2H-WS2 (P63/mmc), Nb on W's site next to a vacancy of W
functional: HSE
remark: Nb_W–v_W(-3) may not be converged
(-3/-2) triple acceptor level above the valence band: 1.28 eV
(-3/-2) triple acceptor level below the conduction band: 0.23 eV